Calculated properties

[a mean-field microkinetic model on rev-vdW-DF2 (worse than guessing on published processes)] thermal ALD of Rh on Rh(211) from Rh(CH2CHCH2)3, then O2, then H2, doses: 10 Pa for 2 s then 100 Pa for 10 s then 100 Pa for 10 s, with 5 s purges (remark: this model missed its lab check; every site acts as a step edge in the model; the precursor already loosens a ligand as it lands; the model has no sink for the precursor's carbon, so any that stays limits growth; no sign that the precursor is stable; saturation is unsure, as dense layers rebuild the surface; the precursor may go on decomposing, so the real window may end far lower; the film may be impure): atomic layer deposition window, upper temperature (scanned 50–400 °C) = 400 °C
[r²SCAN] amorphous In-Ga-Zn oxide (In:Ga:Zn = 1:3:6), O atom (bonded to 1 In, 1 Ga and 1 Zn; 3.59 Å from the defect) at interstitial H (charge -1; as a hydroxyl; nearest metals Zn at 2.5 Å, Ga at 2.5 Å, In at 2.6 Å, Zn at 2.6 Å and Zn at 2.9 Å) (remark: not checked against measurements; a learned potential made the glass; metals trap two of the electrons, and in HSE06 such forms are almost never as stable as charge +1; includes a lasting rearrangement of the glass; without the cell's charged background, about 0.2 eV higher per unit of positive charge; with the core hole its sign may differ): initial-state O 1s core-level binding energy shift relative to the O average in the defect-free film = -0.40 eV, initial-state O 1s core-level binding energy shift relative to the same atom in the defect-free structure = 0.10 eV
[HSE06 on r2SCAN geometries] non-crystalline InGaZnO4 formed by cooling at 270 kelvin per picosecond, Zn atom (bonded to 4 O and 1 H; to 4 O without the defect; 1.99 Å from the defect) at interstitial H (charge -1; as H on metal; nearest metals In at 1.8 Å, Zn at 2.0 Å, Zn at 2.5 Å, Ga at 3.2 Å and Zn at 3.2 Å) (remark: such values missed their lab check; a learned potential made the glass; usually not the lowest form at this charge; includes a lasting rearrangement of the glass): nuclear quadrupole coupling constant C_Q of ⁶⁷Zn = 27.7 MHz
[r2SCAN+rVV10] initially bare Cu(111), after adsorbing 1.5 Cl per nm², 0.66 nm² cell: mean net atomic charge (Bader) before modification, surface Cu that gains 1 added Cl neighbours = -0.03 e, average Bader charge on surface Cu atoms with 1 added Cl, after surface modification = 0.14 e, average backbond length to Cu before the modification for surface Cu bound to 1 of the added Cl (intact backbonds only) = 2.513 Å, mean d(Cu–Cu) of intact back bonds, post-modification, surface Cu with 1 added Cl = 2.540 Å
[r2SCAN+rVV10] C5H5N adsorbed on clean Mo(110), coverage 0.89 per nm², intact: surface deformation energy = 0.26 eV, E(adsorbate in adsorbed geometry) − E(relaxed free adsorbate) = 1.47 eV, ΔE_int of the deformed adsorbate and slab = -4.90 eV, nonlocal dispersion contribution to the adsorption energy = -0.63 eV
[r2SCAN with HSE06 band edges] t-hafnium(IV) oxide, bismuth incorporated on the hafnium sublattice (Bi_Hf), with chemical potentials relative to the elements of 0 eV for Bi and 0 eV for Hf (remark: not checked against measurements): defect formation energy ΔHD,q (q = +1, EF = EV) = 6.91 eV, defect formation energy ΔHD,q (q = 0, EF = EV) = 9.09 eV, defect formation energy ΔHD,q (q = -1, EF = EV) = 11.01 eV, formation energy with the Fermi level at midgap = 7.83 eV
[scalar-relativistic r2SCAN] free pair of neutral bromine and antimony atoms, lowest electronic state found, classical scattering by the repulsive part of the potential, Sb striking Br at rest, by laboratory energy (remark: not checked against measurements): −(1/N)(dE/dx)_n at E = 252 eV = 617 eV Å², −(1/N)(dE/dx)_n at E = 757 eV = 1150 eV Å², −(1/N)(dE/dx)_n at E = 2524 eV = 2140 eV Å², −(1/N)(dE/dx)_n at E = 7571 eV = 3340 eV Å²
[ωB97X-D3(BJ)] gaseous SiMe3(CH2tBu)⁺, doublet, cation of: trimethyl(neopentyl)silane: stockholder (Hirshfeld) charge on Si = 0.49 e, charge per CH3 ligand (Hirshfeld) = 0.03 e, Hirshfeld charge on the neopentyl ligand = 0.44 e, Hirshfeld Nα − Nβ for the Si atom = 0.18, sum of Hirshfeld atomic spin populations within each CH3 ligand = 0.05, Hirshfeld spin population on the neopentyl ligand = 0.70